Computed values

Crystal, Space group, Functional, Remark, Result
TaNb2Sn, P42/mmc, r2SCAN, -, ωp 3.6 eV; rms Fermi velocity √⟨v_F²⟩ 0.28 ×10⁶ m/s; ω_log 12 meV; λ-weighted rms phonon frequency √⟨ω²⟩ 15 meV; Eliashberg function moment 2∫ω α²F(ω) dω 330 meV²; phonon energy at which the cumulative electron-phonon coupling λ(ω) reaches half its total 13 meV
LaMg2AuSn, I4mm, PBEsol + SOC, -, ωp 3.2 eV; rms Fermi velocity √⟨v_F²⟩ 0.47 ×10⁶ m/s; ω_log 9.2 meV; λ-weighted rms phonon frequency √⟨ω²⟩ 14 meV; Eliashberg function moment 2∫ω α²F(ω) dω 61 meV²; phonon energy at which the cumulative electron-phonon coupling λ(ω) reaches half its total 8.2 meV
La3Ru, Pnma, r2SCAN, -, ωp 1.8 eV; rms Fermi velocity √⟨v_F²⟩ 0.19 ×10⁶ m/s; total DOS at the Fermi level (both spins) 1.04 per eV per atom; electron–phonon coupling constant λ 1.17; electron-phonon coupling parameter for transport 1.14; λtr-weighted median phonon energy 6.5 meV
Heusler Ni2TiGa, -, r2SCAN, -, ωp 4.0 eV; rms Fermi velocity √⟨v_F²⟩ 0.30 ×10⁶ m/s; ω_log 11 meV; λ-weighted rms phonon frequency √⟨ω²⟩ 15 meV; Eliashberg function moment 2∫ω α²F(ω) dω 180 meV²; phonon energy at which the cumulative electron-phonon coupling λ(ω) reaches half its total 12 meV
Zr2Si, I4/mcm, r2SCAN, -, "ωp (E ∥ a) 2.8 eV; ħω_p,c 4.7 eV"
Ca2Pt4P3, "I-4m2, no. 119", PBEsol + SOC, "Its bands change steeply within kT of the Fermi level, as in a semimetal, so the values depend strongly on where the functional puts the bands' edges", "ωp (E ∥ a) 3.0 eV; ħω_p,c 1.7 eV"
MgPdPt4Sb, "P4/mmm, no. 123", PBEsol + SOC, -, ωp 4.2 eV; rms Fermi velocity √⟨v_F²⟩ 0.54 ×10⁶ m/s; ω_log 11 meV; λ-weighted rms phonon frequency √⟨ω²⟩ 14 meV; Eliashberg function moment 2∫ω α²F(ω) dω 39 meV²; phonon energy at which the cumulative electron-phonon coupling λ(ω) reaches half its total 12 meV
lithium superoxide (LiO2), "Immm, no. 71", r2SCAN, -, ωp 3.4 eV; rms Fermi velocity √⟨v_F²⟩ 0.35 ×10⁶ m/s; total DOS at the Fermi level (both spins) 0.33 per eV per atom; electron–phonon coupling constant λ 0.61; electron-phonon coupling parameter for transport 0.79; λtr-weighted median phonon energy 19 meV
TaW7, "P4/mmm, no. 123", r2SCAN, -, ωp 6.3 eV; rms Fermi velocity √⟨v_F²⟩ 0.89 ×10⁶ m/s; total DOS at the Fermi level (both spins) 0.31 per eV per atom; electron–phonon coupling constant λ 0.18; electron-phonon coupling parameter for transport 0.19; λtr-weighted median phonon energy 21 meV
ThIrSi3, "I4mm, no. 107", PBEsol + SOC, -, "ωp (E ∥ a) 4.1 eV; ħω_p,c 2.8 eV"
TaNbC2, "P4/mmm, no. 123", r2SCAN, -, ωp 7.9 eV; rms Fermi velocity √⟨v_F²⟩ 0.91 ×10⁶ m/s; total DOS at the Fermi level (both spins) 0.33 per eV per atom; electron–phonon coupling constant λ 0.98; electron-phonon coupling parameter for transport 1.32; λtr-weighted median phonon energy 17 meV